DFT results

Formula	Symmetry	Case	Method	Remark	Result
a single Ru adatom on Mo(110) with Ti in a quarter of its top layer	-	-	RPBE	not checked against measurements; the added element's arrangement is assumed	adatom migration barrier for hopping in the most favorable direction 0.799 eV
bare Si(100), with buckled dimers (p(2×2))	-	surface Si atom (bonded to 3 Si, and to C of the adsorbate; 0.3 Å below the adsorbate-free surface's top heavy atom; one of 4 alike) beside intact adsorbed thiophene, coverage 0.85 per nm²	HSE06 ΔSCF on r²SCAN+rVV10 geometries	its lab check passed, but had no case like this	Si 2p3/2 XPS binding energy referred to the vacuum level of the surface before adsorption and calibrated to a single measured peak 104.31 eV; XPS chemical shift of Si 2p3/2 from the substrate component 0.02 eV
3R-MoS2	R3m	Si on S's site, on the 3a site with 3 Mo neighbours at a mean 2.40 Å	DD-RSH-CAM	a lower state may be missing	300 K emission peak width (FWHM) for capture of a VBM hole by the -2 charge state 0.22 eV
Si-terminated CoSi2(111) with subsurface interstitial F	-	F adlayer at 4.0 at./nm² (2 at./cell), most weakly held atom buried at its energetically preferred site 2.58–5.16 Å down, rest of the layer still on the surface	r²SCAN+rVV10 on rescaled rev-vdW-DF2 geometries	the same calculation in rev-vdW-DF2 missed its lab check on pure metals; the thin clean slab is slightly more stable with its upper planes slid; a whole plane shifted sideways, so it may depend on the slab's size	ΔE relative to on-surface F 4.01 eV
freestanding (100)-oriented monoclinic HfO2 (P21/c) thin film with a thickness of 6 cation layers	-	NH3 adsorbed on both faces, 2 per 27 Å² on each	r²SCAN+rVV10	not checked against measurements	cation layer 1 effective coordination number (layers numbered from the surface, mean of top and bottom) 6.6; cation layer 2 effective coordination number (layers numbered from the surface, mean of top and bottom) 6.8; cation layer 3 effective coordination number (layers numbered from the surface, mean of top and bottom) 6.8
bare rutile TiO2(110)	-	ordered monolayer of the phosphonic acid C8H19O3P (R-PO(OH)2 → RPO3H* + H*, R = octyl, H* on a surface anion), coverage 5.23 molecules nm⁻², 2 per surface cell	rev-vdW-DF2	not checked against measurements; sensitive to the slab's thickness; not every molecule is bonded to the surface; protons moved, so the layer isn't quite the equation's product	average reaction energy per adsorbate (uncoated surface and gas as reference, negative = favourable) -2.44 eV; reaction energy per unit area relative to the uncoated surface and gas-phase molecules (negative = favorable) -12.7 eV/nm²
electron-impact fragmentation of GeF2Br gas into the cation GeF2⁺ and the atomic anion Br⁻	-	-	PBE0-D3(BJ)//ωB97X-D3(BJ)	not checked against measurements	minimum energy thermochemically required for the reaction at 0 K 9.39 eV
c-indium sesquioxide	-	substitutional gallium on the indium site, charge +1, spin 1/2, on the In site with 6 O at a mean 2.18 Å, about C1 symmetry, nucleus: In with 6 O at 2.11 to 2.26 Å, 4.81 Å from the atom with the most spin	DD-PBE0 on HSE06 geometries	the isotropic part lacks core polarization	isotropic hyperfine coupling constant a_iso for ¹¹⁵In -41.0 MHz; axial component of the ¹¹⁵In hyperfine tensor, (A∥ − a_iso)/2 1.53 MHz
hafnium lead carbide MAX phase	-	single-crystalline, (0001) top surface, in-plane current with I ⟂ [11-20], specularity parameter p = 0 at all surfaces	r²SCAN + a Boltzmann size-effect model	not checked against measurements; its bulk resistivity comes from a calculation that missed its lab check	resistivity of a 5 nm wide square wire at 295 K 26.0 μΩ·cm; resistivity of a 10 nm wide square wire at 295 K 19.3 μΩ·cm; resistivity of a 20 nm wide square wire at 295 K 15.8 μΩ·cm
gaseous BiCl2(OMe)	-	-	PBE0-D3(BJ)	-	interatomic distance between the central bismuth atom and the chlorine atom of the ligand 2.438 angstrom; interatomic distance between the central bismuth atom and the oxygen atom of the ligand 2.028 angstrom; q(Bi) of the central atom, IAO 1.26 e; atoms-in-molecules (AIM) charge of the central Bi atom 1.65 e
neutral Se atom interacting with a neutral Y atom in vacuum	-	lowest state found, a positive value means Y is the positive end of the dipole	scalar-relativistic r²SCAN	-	net electric dipole at a pair distance of 0.3 Å -1.76 D; net electric dipole at a pair distance of 0.35 Å -2.51 D; net electric dipole at a pair distance of 0.4 Å 1.21 D; net electric dipole at a pair distance of 0.45 Å 0.93 D; net electric dipole at a pair distance of 0.5 Å 0.33 D; net electric dipole at a pair distance of 0.6 Å 2.27 D
clean tungsten (110) surface	-	reaction Hf(NMe2)4 → C8H23HfN4* + H* (by C-H scission; Hf(NMe2)4 = tetrakis(dimethylamido)hafnium) at a full inhibitor layer of acetic acid (bound by AcOH → C2H3O2* + ½ H2; 7.4 per nm²), in-plane cell area 1.48 nm²	optB88-vdW//r²SCAN+rVV10	not checked against measurements; the inhibitors move aside, over an unknown barrier	apparent barrier (transition state vs. separated reactants) 2.09 eV; surface reaction barrier starting from the adsorbed state 2.86 eV; change in transition-state energy due to the inhibitor (inhibited − uninhibited, most favorable site on each) 5.02 eV; ΔE_r for forming the adsorbed products from the non-interacting reactants 0.88 eV
P42/nmc-phase ZrO2 (tetragonal)	-	ε_xx = ε_yy = +2% referred to the polar phase's (111) plane, this phase's own lowest-energy orientation	r²SCAN+rVV10	not checked against measurements	calculated bandgap 4.6 eV
rs-Ga0.75Sc0.25N with 50 cation% Al	-	zero stress, one Al24Sc12Ga12N48 special quasirandom structure (SQS)	HSE06 on r²SCAN+rVV10 geometries	not checked against measurements	valence band edge relative to the wurtzite VBM, with levels aligned at the anions 0.85 eV; ΔE_c relative to wurtzite (anion-aligned) -0.51 eV
3C-SiC	F-43m	W on Si's site, charge +2, no free-carrier scattering, 1e20 defects/cm³, 300 K, relaxation-time approximation	HSE06 (partly with r²SCAN force constants) + T-matrix and Boltzmann transport	the same calculation in r2SCAN missed its lab check on dopants that give free carriers; the defect's scattering is probably a little low; from a small supercell, whose images affect the defect strongly	frequency at which the cumulative κ_L reaches 50% of its total 3.1 THz; phonon mean-free-path threshold below which 50% of heat conduction occurs 130 nm
Ir(111) slab with a p(2×2) array of O adatoms in threefold fcc positions (¼ monolayer)	-	O atom (in C3H5O; bonded to C, and to Ir of the surface) of reacted EtCOOH (split into C3H5O (on Ir and O) and OH (on Ir)), areal coverage of 0.98 per square nanometer	RPBE ΔSCF on r²SCAN+rVV10 geometries	not checked against measurements; other products may be lower	core-level O 1s binding-energy shift (relative to O bonded to C in gaseous EtCOOH, after adding the adsorbate-free surface's work function) -1.35 eV
rearranged form of amorphous InGaZnO4 with OH, after replacing 6.9 OH per nm² by Br	-	reaction OH(surface) + HBr(g) → Br(surface) + H2O(g), 1.16 nm² cell	(RPA+rSE)@PBEsol//r²SCAN+rVV10	not checked against measurements; a rebuilt layer, which a real surface needn't reach; one patch of a glass that a learned potential made	mean ΔE_rxn from zero up to this coverage -0.44 eV
Hf0.5Zr0.5O2 in the monoclinic P21/c phase with cation-site fractions of 6.25% Ga and 6.25% Sc and a compensating O-site vacancy fraction of 3.12%	-	zero stress, one Hf14Zr14Ga2Sc2O62 special quasirandom structure (SQS)	r²SCAN+rVV10	-	direction-averaged clamped-strain static permittivity 18.3; lowest principal low-frequency permittivity at constant strain, electronic plus ionic 15.6; middle eigenvalue of the static dielectric tensor at fixed strain 18.7; maximum principal value of the clamped static dielectric tensor (constant strain) 20.6
clean ruthenium (0001) surface	-	reaction Ru(EtCp)2 → C14H17Ru* + H* (by C-H scission; Ru(EtCp)2 = bis(ethylcyclopentadienyl)ruthenium) at a full inhibitor layer of iodoethane (bound by EtI → C2H4* + I* + ½ H2; 2.5 per nm²), in-plane cell area 1.57 nm²	r²SCAN+rVV10	not checked against measurements; the inhibitors move aside, over an unknown barrier	apparent barrier (transition state vs. separated reactants) 0.38 eV; surface reaction barrier starting from the adsorbed state 1.36 eV; change in transition-state energy due to the inhibitor (inhibited − uninhibited, most favorable site on each) 2.67 eV; ΔE_r for forming the adsorbed products from the non-interacting reactants -0.10 eV
Sc/Ta co-doped tetragonal ZrO2 (P42/nmc) with 6.25% Sc and 6.25% Ta on the cation sites	-	zero stress, one Zr28Sc2Ta2O64 special quasirandom structure (SQS)	r²SCAN+rVV10	this method missed its lab check	direction-averaged clamped-strain static permittivity 52.8; lowest principal low-frequency permittivity at constant strain, electronic plus ionic 18.7; middle eigenvalue of the static dielectric tensor at fixed strain 66.2; maximum principal value of the clamped static dielectric tensor (constant strain) 73.6
Ta_Ir defect 0.3 Å beneath the Al/Ir-terminated (110) surface of IrAl	-	-	BEEF-vdW on rescaled rev-vdW-DF2 geometries	the same calculation in rev-vdW-DF2 missed its lab check on pure metals	E_f(Ta_Ir) with respect to solid Ta and Ir 1.56 eV; solute segregation energy (zero at the corresponding site 4.4 Å deep, negative where this site is more stable) -1.34 eV
reactant complex of the gas-phase protolysis MoH2Cp2 + HCl → MoHCp2Cl + H2	-	in the singlet electronic state	ωB97X-D3(BJ)	-	interatomic distance for the H-H bond made in the reaction 1.68 angstrom; bond order (Mayer) of the H-H bond created by the reaction 0.04
gaseous Al(OAc)	-	name: (acetato)aluminium	ωB97X-D3(BJ)	-	Hirshfeld charge on Al 0.24 e; Hirshfeld charge on the acetato ligand -0.24 e
Ruddlesden-Popper phase Sr3Ti2O7 with 1 K-for-Sr and 1 Ta-for-Ti substitutions per 2 formula units	-	lowest arrangement found, stress-free, space group C2, the ideal Ruddlesden-Popper cell's axes a ≤ b, single domain at 0 K and fixed strain	LDA	the same calculation in r2SCAN+rVV10 missed its lab check; the cell is polar, so this may be a frozen ferroelectric's response; its symmetry isn't settled	mean static relative permittivity 87.3; static relative permittivity along the a axis 116; static dielectric constant along b 125; static permittivity ε_c 20.8
gaseous GaCl2(dmae)	-	name: dichloro(2-dimethylaminoethoxo)gallium	ωB97M-V without VV10//ωB97X-D3(BJ)	-	magnitude of the dipole moment 6.84 D
neutral S atom interacting with a neutral Sr atom in vacuum	-	lowest state found, impact parameter b = 0, vs. E_cm	scalar-relativistic Hartree-Fock	not checked against measurements	r_min(E = 1 eV) 2.009 angstrom; r_min(E = 3 eV) 1.896 angstrom; r_min(E = 10 eV) 1.664 angstrom; r_min(E = 30 eV) 1.371 angstrom; r_min(E = 100 eV) 1.062 angstrom; r_min(E = 300 eV) 0.785 angstrom
clean copper (111) surface	-	reaction [Cl]* + Hf(NMe2)4 → NMe2* + [Cl]Hf(NMe2)3 (Hf(NMe2)4 = tetrakis(dimethylamido)hafnium) at a full inhibitor layer of trichloro(propyl)silane (bound by Si(nPr)Cl3 → SiC3H7Cl2* + Cl*; 2.0 per nm²), in-plane cell area 1.48 nm²	r²SCAN+rVV10	not checked against measurements; the separated products may be too high	ΔE, separated reactants → separated products -0.08 eV
amorphous Si3N4 with 4.3 NH2 and 4.3 NH per nm²	-	HfCl4 adsorbed on a full inhibitor layer of butylamine (bound by BuNH2 → C4H11N*; 1.7 per nm²), less one molecule per cell,, 1.16 nm² cell, gas at 10 Pa	transition-state theory on r²SCAN+rVV10	not checked against measurements; one patch of a glass that a learned potential made; the slab has a lower form; with estimated vibrations	log10 of the fractional coverage of physisorbed or chemisorbed intact molecules in equilibrium with the gas at 250 °C, not counting reactions 0.0
gas-phase dissociative electron attachment e⁻ + BMe2(iPr) → BMe2 + iPr⁻	-	-	B2GP-PLYP-D3(BJ)//ωB97X-D3(BJ)	not checked against measurements	minimum energy thermochemically required for the reaction at 0 K 4.34 eV
Ni2Ga	No. 194	r2SCAN-optimized geometry	r²SCAN	the lattice has imaginary phonons at 295 K in one or more functionals	ballistic conductance per unit area across the (0001) plane 0.453 ×10¹⁵ S/m²; ballistic conductance per unit area across the (10-10) plane 0.745 ×10¹⁵ S/m²; ballistic conductance per unit area across the (11-20) plane 0.719 ×10¹⁵ S/m²; ballistic conductance per unit area across the (10-11) plane 0.647 ×10¹⁵ S/m²
neutral He atom interacting with a neutral Cs atom in vacuum	-	lowest-energy state found, with respect to the isolated atoms	scalar-relativistic LDA	not checked against measurements	energy relative to the separated atoms at R = 1.4 Å 8.872 eV; energy relative to the separated atoms at R = 1.5 Å 6.430 eV; energy relative to the separated atoms at R = 1.6 Å 4.627 eV; energy relative to the separated atoms at R = 1.8 Å 2.342 eV; energy relative to the separated atoms at R = 2 Å 1.156 eV; energy relative to the separated atoms at R = 2.2 Å 0.565 eV
gas-phase dissociation Ge2 → Ge + Ge	-	parent molecule: digermanium	PBE0-D3(BJ)//ωB97X-D3(BJ)	not checked against measurements; an atom's spin-orbit lowering may be too small	BDE at 0 K 2.83 eV